| formula | space group | case | lab value | method | remark | result |
|---|---|---|---|---|---|---|
| monoclinic SbO(PO4) | #15 | - | - | r²SCAN | - | density ρ 4.43 g/cc; energy above the convex hull of competing phases -105 meV per atom; cohesive energy of the solid 4.82 eV per atom |
| orthorhombic YIrSi | #62 | - | - | r²SCAN+rVV10 | - | density ρ 9.64 g/cc; energy above the convex hull of competing phases -27 meV per atom; cohesive energy of the solid 6.73 eV per atom; D(EF) 0.33 per eV per atom |
| monoclinic PrAsO3 | #14 | - | - | G0W0@r²SCAN | 4f levels left out | calculated G₀W₀ quasiparticle band gap 5.14 eV |
| CoIr3 | I4/mmm | dilute Pd solute | - | r²SCAN | - | enthalpy of solution of Pd 0.38 eV; enthalpy of solution of Pd at saturation 0.41 eV; change in supercell volume due to one Pd atom 0.6 Å^3 |
| trigonal K3V5O14 | #157 | - | - | r²SCAN | - | formation energy per atom -2.56 eV per atom |
| monoclinic BaGa2As2 | #10 | - | - | r²SCAN | - | net magnetic moment μ 0.00 Bohr magnetons per atom |
| orthorhombic SrSnO3 | Pnma | - | - | r²SCAN | - | r2SCAN-calculated ε_inf 3.97 |
| TaVW | P4/nmm | (001) surface | - | r²SCAN | - | work function Φ 3.66 eV |
| tetragonal TiNi4P2 | #136 | - | - | r²SCAN | - | bulk elastic modulus 208 GPa |
| LT-TiPtGe | - | - | - | r²SCAN+rVV10 | - | density ρ 10.05 g/cc; energy above the convex hull of competing phases -211 meV per atom; cohesive energy of the solid 5.99 eV per atom |
| rhombohedral MnZrO3 | #148 | (10-17) facet | - | r²SCAN+U | - | specific surface energy 0.88 J m-2 |
| calcite-type VBO3 | - | element: O, u: V 2 | - | r²SCAN+U with 2 eV on V | - | E_f(V_O) at the surface 4.40 eV |
| tetragonal Nd5AsS4 | #87 | - | - | r²SCAN | - | V/N 24.6 Å³ per atom |
| hcp Y | - | (20-21) facet | Y (hcp, P63/mmc): work function 3.1 eV (polycrystal) | r²SCAN | - | work function Φ 3.23 eV |
| orthorhombic Ca3Au2Bi2 | #71 | - | - | r²SCAN+rVV10 | - | V/N 28.1 Å³ per atom |
| monoclinic Cu16Mg7FeO32 | #5 | - | - | r²SCAN+U | - | shear modulus G 29 GPa; Young's modulus (Y) 78 GPa |
| Pd6Al5 | Immm | interstitial P | - | r²SCAN | with the framework broken | binding energy of an extra phosphorus atom to the host lattice -0.48 eV |
| cubic Ca3InO | #221 | (2 1 0) facet | - | r²SCAN | - | specific surface energy 0.91 J m-2 |
| Cu3HgTe2 | C2/m | - | - | r²SCAN+rVV10 | - | density ρ 7.98 g/cc; energy above the convex hull of competing phases 49 meV per atom; cohesive energy of the solid 3.06 eV per atom; D(EF) 0.29 per eV per atom |
| monoclinic NiPdGa | #12 | - | - | r²SCAN | - | V/N 13.1 Å³ per atom |
| hexagonal KCa(CO3)F | #187 | - | - | r²SCAN | - | bulk elastic modulus 60 GPa |
| tetragonal Mg4In | #87 | (3 1 2) facet | - | r²SCAN | on (312), next to Mg | ΔE‡_diss from H2(g) (r²SCAN) 0.663 eV; DFT-r2SCAN transition-state energy for bond cleavage in H2 0.66 eV; DFT-r2SCAN energy of side-by-side H2 dissociation products -0.60 eV |
| rhombohedral In6Al7 | #166 | (0001) facet | - | r²SCAN | - | r2SCAN molecular adsorption energy of NH3 -0.40 eV |
| monoclinic ordered Ga0.75Al0.25N | #6 | Sb_Al | - | the study of a defect in HSE06 (with r²SCAN's lattice and size correction) | - | donor level below the CBM (HSE06) 0.95 eV; deepest defect energy level above the VBM or below the CBM, whichever is closer (DFT-HSE06) 1.02 eV |
| monoclinic Sn5S7 | #12 | - | - | r²SCAN+rVV10 | - | V/N 23.6 Å³ per atom |
| Ni2Ga | P63/mmc | (10-10) surface, no spin | - | r²SCAN | - | specific surface energy 1.98 J m-2 |
| tetragonal Ti15TaO32 | #115 | - | - | r²SCANh | - | net magnetic moment μ 0.00 Bohr magnetons per atom |
| tetragonal MnFe3Al4 | #123 | - | - | r²SCAN | - | square root of the Fermi-surface average of v_F² 3.34 10⁵ m/s; plasma frequency ωp along a 3.08 eV; ωp,b 3.08 eV; plasma frequency for light polarized along c 2.73 eV |
| tetragonal Dy2InGe2 | #127 | (1 0 0) facet | - | r²SCAN | - | specific surface energy 0.85 J m-2 |
| monoclinic Li3Zn2SbO6 | #12 | - | - | r²SCAN | - | net magnetic moment μ 0.00 Bohr magnetons per atom |
| Na2Sn3O7 | Pnma | - | - | r²SCAN | - | net magnetic moment μ 0.00 Bohr magnetons per atom |
| orthorhombic Na2MgBr2Cl2 | #65 | (2 0 1) facet | - | r²SCAN+rVV10 | - | specific surface energy 0.25 J m-2 |